Crystal; Space group; Case; Functional; Result
CuIr₂La₂; Immm; iridium-193 Mössbauer spectra; r²SCAN; "electric quadrupole splitting at the iridium nucleus 6.38 mm/s; EFG tensor eigenvalue Vzz for Ir 38.8 ×10²¹ V/m²; asymmetry parameter of the electric field gradient at Ir 0.64"
AuInS2; P2/c; 197Au Mössbauer spectrum; r²SCAN; "electric quadrupole splitting at the gold nucleus -4.59 mm/s; EFG tensor eigenvalue Vzz for Au -43.3 ×10²¹ V/m²; asymmetry parameter of the electric field gradient at Au 0.01"
Ir₂Sr₂Zn; Immm; iridium-193 Mössbauer spectra; r²SCAN; "electric quadrupole splitting at the iridium nucleus -3.16 mm/s; EFG tensor eigenvalue Vzz for Ir -18.7 ×10²¹ V/m²; asymmetry parameter of the electric field gradient at Ir 0.77"
Y2IrGe2; C2/m; 193Ir Mössbauer spectrum; r²SCAN; "electric quadrupole splitting at the iridium nucleus 3.59 mm/s; EFG tensor eigenvalue Vzz for Ir 22.8 ×10²¹ V/m²; asymmetry parameter of the electric field gradient at Ir 0.35"